Simulation summary

pristine CoSi2(111) terminated by a complete Si–Co–Si triple layer, surface Co atom (bonded to 7 Si, and to N of the adsorbate; 0.4 Å below the adsorbate-free surface's top heavy atom) beside intact adsorbed benzotriazole, coverage 0.91 per nm²; r2SCAN+rVV10; shortest Co–Si bond 2.31 Å; length of the longest cobalt–silicon bond 2.46 Å; Co–N(ads) bond length 1.87 Å